HSE06 run on YTaN2O in Pmc21, (010) surface, 6.1 Å film finished: mean distance to the nearest neighbour = 2.011 Å, distance between the film's outermost nuclei = 4.603 Å, shortest distance between two atoms = 1.915 Å
SevenNet-l3i5 (machine-learned potential) run on Ag3 N1 O3 Se1 in R3c, #161, Ca-for-Ag substitution, 1 in 12 finished: substitution energy = -4.7 eV
PBEsol run on Hf2 Se3 in R-3, #148 finished: formation energy = -1.3 eV/atom
r²SCAN0 run on Cd4 Hg3 Te7 in C2, #5, vanadium-for-Cd substitution (site 3 of 4), 1 in 8 finished: calculated widest gap near the Fermi level = 1.253 eV, calculated gap between filled and empty levels = 1.253 eV, net spin moment of the cell = 3 μB, largest spin moment on one atom = 2.713 μB
r²SCAN run on Mg2 Pd1 Y1 in Cmcm, #63, (001) surface, 12.4 Å film finished: density of states within about 0.2 eV of the Fermi level = 0.463 states/eV per atom
AM05 run on Sr2CuO3 in Immm, Sc substituting for Cu, 1 in 5 (remark: doubtful: the average over energy may be far from the value at the Fermi level itself, and can even change the other way) finished: density of states within about 0.4 eV of the Fermi level = 0.186 states/eV per atom
PET-OMat-S (machine-learned potential) run on Cu4 Ni3 in C2/m, #12 finished: volume = 12 Å³/atom
r²SCAN run on B2 O6 Sn1 Ti1 in R-3, #148, neutral B vacancy, 40-atom cell finished: mean outward shift of the defect site's first shell of neighbours = 0.393 Å, largest shift of a host atom = 0.620 Å
HSE06 run on Au2 Cu1 Te4 in C2/m, #12, (110) surface, 7.9 Å film (remark: doubtful: it includes the strain energy of another functional's geometry) finished: surface energy = 0.1 J/m2
HISS run on Cu3 Pd4 Sn2 in C2/m, #12 finished: density of states within about 0.4 eV of the Fermi level = 0.247 states/eV per atom
r²SCAN+SOC run on BaMg2PtSi in I4mm, neutral Pt vacancy, 25-atom cell (remark: doubtful: the average over energy may be far from the value at the Fermi level itself, and can even change the other way) finished: density of states within about 0.4 eV of the Fermi level = 0.394 states/eV per atom
PBEsol run on ordered TlAl0.5Ga0.5Se2 in I-42m, #121 finished: bulk modulus = 34 GPa